Computed values

With r2SCAN, we obtain for O$_{11}$Sr$_4$Zr$_4$ (Pm) an elastic tensor component C$_{46}$ of -0.3 GPa. Calculations on In$_2$Pd$_2$RhSnY$_3$ (Amm2) with r2SCAN yield an elastic tensor component C$_{11}$ of 118 GPa, an elastic tensor component C$_{12}$ of 83.8 GPa, an elastic tensor component C$_{13}$ of 83.1 GPa, an elastic tensor component C$_{22}$ of 153 GPa, an elastic tensor component C$_{23}$ of 79.9 GPa and an elastic tensor component C$_{33}$ of 146 GPa. Calculations on In4Ga (P-1) with r2SCAN yield an elastic tensor component C$_{24}$ of -4.3 GPa, an elastic tensor component C$_{25}$ of -1.7 GPa, an elastic tensor component C$_{26}$ of 1.8 GPa, an elastic tensor component C$_{34}$ of -2.4 GPa, an elastic tensor component C$_{35}$ of 0.9 GPa and an elastic tensor component C$_{36}$ of -1.6 GPa. With r2SCAN+rVV10, we obtain for C$_2$H$_{10}$Ga$_2$Ge$_4$N$_2$O$_{12}$ (P$\bar{1}$) an elastic tensor component C$_{24}$ of 3.4 GPa, an elastic tensor component C$_{25}$ of 5.3 GPa, an elastic tensor component C$_{26}$ of 3.7 GPa, an elastic tensor component C$_{34}$ of -6.7 GPa, an elastic tensor component C$_{35}$ of 37.4 GPa and an elastic tensor component C$_{36}$ of 6.3 GPa. With r2SCAN+rVV10, we obtain for SSeZr (P2$_1$/m) an elastic tensor component C$_{46}$ of -3.2 GPa. Calculations on Hf$_2$Sc$_3$Zr$_3$ (Immm) with r2SCAN yield an elastic tensor component C$_{11}$ of 110 GPa, an elastic tensor component C$_{12}$ of 64.4 GPa, an elastic tensor component C$_{13}$ of 61.2 GPa, an elastic tensor component C$_{22}$ of 109 GPa, an elastic tensor component C$_{23}$ of 64.3 GPa and an elastic tensor component C$_{33}$ of 107 GPa. Calculations on LaCoAl4 (Pmma) with r2SCAN yield an elastic tensor component C$_{44}$ of 83.0 GPa, an elastic tensor component C$_{55}$ of 49.8 GPa and an elastic tensor component C$_{66}$ of 93.6 GPa. Calculations on AgAl$_3$Ge$_2$Mg$_3$ (P$\bar{6}$2m) with r2SCAN yield an elastic tensor component C$_{11}$ of 134 GPa, an elastic tensor component C$_{12}$ of 52.3 GPa, an elastic tensor component C$_{13}$ of 38.4 GPa, an elastic tensor component C$_{33}$ of 146 GPa and an elastic tensor component C$_{44}$ of 32.0 GPa. Calculations on ZnSO$_4$·H$_2$O (C2/c) with r2SCAN yield an elastic tensor component C$_{44}$ of 26.6 GPa, an elastic tensor component C$_{55}$ of 37.8 GPa, an elastic tensor component C$_{66}$ of 24.5 GPa, an elastic tensor component C$_{15}$ of -26.2 GPa, an elastic tensor component C$_{25}$ of -9.2 GPa and an elastic tensor component C$_{35}$ of -8.6 GPa. Calculations on Ca2Pd2In (C2/c) with r2SCAN yield an elastic tensor component C$_{44}$ of 23.8 GPa, an elastic tensor component C$_{55}$ of 31.5 GPa, an elastic tensor component C$_{66}$ of 27.9 GPa, an elastic tensor component C$_{15}$ of -11.6 GPa, an elastic tensor component C$_{25}$ of 3.5 GPa and an elastic tensor component C$_{35}$ of -6.6 GPa. With r2SCAN, we obtain for La2Pd3Zn6 (P-62m) an elastic tensor component C$_{11}$ of 114 GPa, an elastic tensor component C$_{12}$ of 69.5 GPa, an elastic tensor component C$_{13}$ of 67.7 GPa, an elastic tensor component C$_{33}$ of 103 GPa and an elastic tensor component C$_{44}$ of 19.3 GPa. Calculations on CrF$_6$In$_2$ (P$\bar{1}$) with r2SCAN+U yield an elastic tensor component C$_{45}$ of 5.9 GPa, an elastic tensor component C$_{46}$ of -3.4 GPa and an elastic tensor component C$_{56}$ of -6.5 GPa. With r2SCAN+U, we obtain for Ni3OF5 (P1) an elastic tensor component C$_{11}$ of 140 GPa, an elastic tensor component C$_{12}$ of 110 GPa, an elastic tensor component C$_{13}$ of 98.2 GPa, an elastic tensor component C$_{22}$ of 167 GPa, an elastic tensor component C$_{23}$ of 91.1 GPa and an elastic tensor component C$_{33}$ of 201 GPa. Calculations on C11H17NO2 (P21) with r2SCAN+rVV10 yield an elastic tensor component C$_{46}$ of -1.3 GPa. With r2SCAN, we obtain for Sc2MgAu (P4/mmm) an elastic tensor component C$_{11}$ of 160 GPa, an elastic tensor component C$_{12}$ of 16.6 GPa, an elastic tensor component C$_{13}$ of 63.3 GPa, an elastic tensor component C$_{33}$ of 131 GPa, an elastic tensor component C$_{44}$ of 71.2 GPa and an elastic tensor component C$_{66}$ of 36.6 GPa. With r2SCAN+rVV10, we obtain for C$_{12}$H$_{10}$Br$_4$ (P$\bar{1}$) an elastic tensor component C$_{24}$ of 1.0 GPa, an elastic tensor component C$_{25}$ of 0.2 GPa, an elastic tensor component C$_{26}$ of 2.1 GPa, an elastic tensor component C$_{34}$ of -0.9 GPa, an elastic tensor component C$_{35}$ of -1.2 GPa and an elastic tensor component C$_{36}$ of 0.3 GPa. Calculations on HfS$_2$ (Fd$\bar{3}$m) with r2SCAN yield an elastic tensor component C$_{11}$ of 79.4 GPa, an elastic tensor component C$_{12}$ of 32.2 GPa and an elastic tensor component C$_{44}$ of 41.7 GPa. Calculations on ZnIn4Ga5 (C2) with r2SCAN yield an elastic tensor component C$_{44}$ of 7.8 GPa, an elastic tensor component C$_{55}$ of 11.8 GPa, an elastic tensor component C$_{66}$ of 10.9 GPa, an elastic tensor component C$_{15}$ of 6.5 GPa, an elastic tensor component C$_{25}$ of 4.7 GPa and an elastic tensor component C$_{35}$ of -7.9 GPa. Calculations on ordered Hf$_{0.75}$Zr$_{0.25}$O$_2$ (P1) with r2SCAN yield an elastic tensor component C$_{44}$ of 91.1 GPa, an elastic tensor component C$_{55}$ of 133 GPa, an elastic tensor component C$_{66}$ of 94.1 GPa, an elastic tensor component C$_{14}$ of 1.3 GPa, an elastic tensor component C$_{15}$ of 2.1 GPa and an elastic tensor component C$_{16}$ of 2.7 GPa. Calculations on AgAsO$_5$Sn (C2/c) with r2SCAN yield an elastic tensor component C$_{44}$ of 17.2 GPa, an elastic tensor component C$_{55}$ of 68.1 GPa, an elastic tensor component C$_{66}$ of 35.4 GPa, an elastic tensor component C$_{15}$ of 23.5 GPa, an elastic tensor component C$_{25}$ of 5.2 GPa and an elastic tensor component C$_{35}$ of -22.3 GPa. Calculations on Pt5Bi8I3 (C2/m) with r2SCAN+rVV10 yield an elastic tensor component C$_{11}$ of 74.4 GPa, an elastic tensor component C$_{12}$ of 32.0 GPa, an elastic tensor component C$_{13}$ of 31.7 GPa, an elastic tensor component C$_{22}$ of 85.3 GPa, an elastic tensor component C$_{23}$ of 43.5 GPa and an elastic tensor component C$_{33}$ of 78.8 GPa. With r2SCAN, we obtain for Cu$_8$Zn (I4/mmm) an elastic tensor component C$_{11}$ of 255 GPa, an elastic tensor component C$_{12}$ of 77.3 GPa, an elastic tensor component C$_{13}$ of 139 GPa, an elastic tensor component C$_{33}$ of 193 GPa, an elastic tensor component C$_{44}$ of 87.4 GPa and an elastic tensor component C$_{66}$ of 26.6 GPa. Calculations on defect chalcopyrite Ga$_2$Te$_4$Zn with r2SCAN+rVV10 yield an elastic tensor component C$_{16}$ of 0.2 GPa. With r2SCAN, we obtain for Na$_5$NpO$_6$ (C2/m) an elastic tensor component C$_{44}$ of 30.9 GPa, an elastic tensor component C$_{55}$ of 39.8 GPa, an elastic tensor component C$_{66}$ of 40.7 GPa, an elastic tensor component C$_{15}$ of 11.8 GPa, an elastic tensor component C$_{25}$ of -1.6 GPa and an elastic tensor component C$_{35}$ of 4.8 GPa.